* In-Zn-O in the amorphous phase (In:Zn at. ratio 1:1), O atom (neighbours Zn at 1.96 Å (which has 4 O), In at 2.04 Å (5 O), In at 2.14 Å (5 O); 3.66 Å from the defect) at an O vacancy holding two H (charge +1; as two H on metals; the missing O was bonded to 2 In and 1 Zn; nearest metals Zn at 1.8 Å, In at 2.1 Å, In at 2.2 Å, In at 3.2 Å and In at 3.4 Å): DFT-r2SCAN (remark: a learned potential made the glass; the structure isn't a minimum in HSE06; this form is never the stable one in HSE06) isotropic ¹⁷O hyperfine coupling -9.5 MHz, principal ¹⁷O hyperfine value (smallest in size) 0.4 MHz, principal ¹⁷O hyperfine value (middle in size) 0.6 MHz, principal ¹⁷O hyperfine value (largest in size) -29.5 MHz
* amorphous In-Ga-Zn oxide (In:Ga:Zn = 1:1:2), O atom (neighbours Zn at 1.95 Å (which has 4 O), Zn at 2.02 Å (5 O), Zn at 2.11 Å (3 O), In at 2.36 Å (6 O); 3.53 Å from the defect) at an O vacancy holding one H (charge 0; as H on metal; the missing O was bonded to 1 Ga and 2 Zn; nearest metals Ga at 1.8 Å, Zn at 2.1 Å, Zn at 2.7 Å, Zn at 2.8 Å and Zn at 3.7 Å): DFT-r2SCAN (remark: not checked against measurements; a learned potential made the glass; it may ionize in a larger cell; this form is never the stable one in HSE06) isotropic ¹⁷O hyperfine coupling -100 MHz, principal ¹⁷O hyperfine value (smallest in size) -90.0 MHz, principal ¹⁷O hyperfine value (middle in size) -90.0 MHz, principal ¹⁷O hyperfine value (largest in size) -119 MHz
* amorphous phase of In-Ga-Zn-O with 2:2:1 cation stoichiometry, O atom (neighbours Ga at 1.80 Å (which has 5 O), Zn at 1.94 Å (4 O), Zn at 1.95 Å (4 O); H at 2.22 Å; 2.22 Å from the defect) at interstitial H (charge 0; as H on metal; nearest metals Zn at 2.0 Å, Zn at 2.1 Å, Ga at 2.8 Å, Zn at 2.9 Å and Ga at 3.0 Å): LAK on r2SCAN geometries (remark: a learned potential made the glass; this form is never the stable one in HSE06) isotropic ¹⁷O hyperfine coupling -46.8 MHz, principal ¹⁷O hyperfine value (smallest in size) -25.9 MHz, principal ¹⁷O hyperfine value (middle in size) -26.7 MHz, principal ¹⁷O hyperfine value (largest in size) -87.8 MHz
* In-Ga-O in the amorphous phase (In:Ga at. ratio 1:2), O atom (neighbours Ga at 1.89 Å (which has 3 O), In at 2.12 Å (5 O), In at 2.31 Å (5 O), In at 2.38 Å (6 O); 3.38 Å from the defect) at an O vacancy (charge +1; the missing O was bonded to 3 Ga; nearest metals Ga at 1.8 Å, Ga at 2.0 Å, Ga at 2.2 Å, In at 3.3 Å and Ga at 3.4 Å): DFT-r2SCAN (remark: not checked against measurements; a learned potential made the glass; this form is never the stable one in HSE06) isotropic ¹⁷O hyperfine coupling -52.9 MHz, principal ¹⁷O hyperfine value (smallest in size) -37.9 MHz, principal ¹⁷O hyperfine value (middle in size) -38.2 MHz, principal ¹⁷O hyperfine value (largest in size) -82.6 MHz
* amorphous phase of In-Ga-Zn-O with 1:3:2 cation stoichiometry, O atom (neighbours Ga at 1.95 Å (which has 4 O), Zn at 2.01 Å (4 O), Zn at 2.11 Å (4 O), In at 2.21 Å (6 O); 2.56 Å from the defect) at interstitial H (charge 0; as H on metal; nearest metals Zn at 1.6 Å, Ga at 2.5 Å, Zn at 2.8 Å, Ga at 3.0 Å and In at 3.2 Å): LAK on r2SCAN geometries (remark: a learned potential made the glass; the structure isn't a minimum in HSE06; this form is never the stable one in HSE06) isotropic ¹⁷O hyperfine coupling -61.0 MHz, principal ¹⁷O hyperfine value (smallest in size) -38.0 MHz, principal ¹⁷O hyperfine value (middle in size) -38.0 MHz, principal ¹⁷O hyperfine value (largest in size) -108 MHz
* amorphous Ga-Zn oxide (Ga:Zn = 1:5), O atom (neighbours Zn at 1.83 Å (which has 3 O), Zn at 1.89 Å (4 O), Zn at 1.94 Å (4 O), Zn at 2.25 Å (5 O); 2.66 Å from the defect) at interstitial H (charge 0; as H on metal; nearest metals Zn at 1.7 Å, Zn at 1.8 Å, Zn at 3.0 Å, Zn at 3.1 Å and Zn at 3.3 Å): LAK on r2SCAN geometries (remark: a learned potential made the glass; this form is never the stable one in HSE06) isotropic ¹⁷O hyperfine coupling -25.8 MHz, principal ¹⁷O hyperfine value (smallest in size) -1.9 MHz, principal ¹⁷O hyperfine value (middle in size) -2.2 MHz, principal ¹⁷O hyperfine value (largest in size) -73.4 MHz
* a-InGaZnO4 (cooling rate 3 K/ps), O atom (neighbours Ga at 1.82 Å (which has 3 O), Zn at 1.89 Å (4 O), In at 2.18 Å (6 O); 3.0 Å from the defect) at an O vacancy holding one H (charge 0; as H on metal; the missing O was bonded to 1 In, 1 Ga and 2 Zn; nearest metals Ga at 1.8 Å, Zn at 2.1 Å, In at 2.4 Å, Zn at 2.5 Å and Ga at 3.5 Å): HSE06 on r2SCAN geometries (remark: not checked against measurements; a learned potential made the glass; it may ionize in a larger cell; this form is never the stable one in HSE06) isotropic ¹⁷O hyperfine coupling -44.4 MHz, principal ¹⁷O hyperfine value (smallest in size) -32.3 MHz, principal ¹⁷O hyperfine value (middle in size) -33.0 MHz, principal ¹⁷O hyperfine value (largest in size) -68.0 MHz
* amorphous In-Ga-Zn oxide (In:Ga:Zn = 2:1:3), O atom (neighbours Ga at 1.83 Å (which has 4 O), Zn at 1.95 Å (4 O), In at 2.10 Å (6 O); H at 2.20 Å; 2.2 Å from the defect) at interstitial H (charge 0; as H on metal; nearest metals Zn at 1.8 Å, Zn at 1.9 Å, Zn at 2.6 Å, Ga at 2.6 Å and Zn at 3.0 Å): LAK on r2SCAN geometries (remark: a learned potential made the glass; the structure isn't a minimum in HSE06; this form is never the stable one in HSE06) isotropic ¹⁷O hyperfine coupling -30.4 MHz, principal ¹⁷O hyperfine value (smallest in size) -12.5 MHz, principal ¹⁷O hyperfine value (middle in size) -12.7 MHz, principal ¹⁷O hyperfine value (largest in size) -66.0 MHz